First-principles data

Task: estimate the DFT-HSE06 result for Al₂ScYO₆ (Pmn2₁).
Answer: calculated band gap 6.71 eV

Q: What does DFT-r2SCAN give for TiAlScSrO₆ (Pc)?
A: The calculated band gap is 3.65 eV.

Task: estimate the DFT-HSE06 result for SrAl2Si2O8 (P-4).
Answer: calculated band gap 6.75 eV

Q: What does DFT-HSE06 give for ordered Cs₂Te₀.₂₅Se₀.₇₅ (Pm-3m)?
A: The calculated band gap is 2.59 eV.

Q: What does r²SCAN+U+rVV10 give for CoCuBi₂O₆ (Pnma)?
A: The calculated band gap is 0.43 eV.

Task: estimate the DFT-HSE06 result for N₃H₁₂NaLiAl₇SnF₃₀ (P1).
Answer: calculated band gap 7.17 eV

Q: What does r²SCAN+rVV10 give for Ag₃K₃As₂ (R-3m)?
A: The calculated band gap is 1.28 eV.

Q: What does DFT-r2SCAN give for VPdGe (I-4m2)?
A: The calculated band gap is 0.00 eV.

Task: estimate the DFT-r2SCAN result for ZrCu₄O₄ (P2/c).
Answer: calculated band gap 1.73 eV

Q: What does DFT-HSE06 give for SiC2F8 (C2)?
A: The calculated band gap is 8.27 eV.

Task: estimate the DFT-r2SCAN result for Ni4GaAl2 (I4/mmm).
Answer: calculated band gap 0.00 eV

Q: What does DFT-HSE06 give for sulphur (C2/c)?
A: The calculated band gap is 2.69 eV.
As measured, S (Fddd) has a band gap of 2.65 eV (298 K).

Q: What does DFT-r2SCAN give for Ca₃O₂ (Pmmn)?
A: The calculated band gap is 0.00 eV.

Task: estimate the DFT-r2SCAN result for Fe₂Ta₃Si (C2/m).
Answer: calculated band gap 0.00 eV

Q: What does r²SCAN+rVV10 give for In₄Cd₃Se₉ (C2)?
A: The calculated band gap is 1.21 eV.

Q: What does DFT-r2SCAN give for ScIn4N5 (P3m1)?
A: The calculated band gap is 0.40 eV.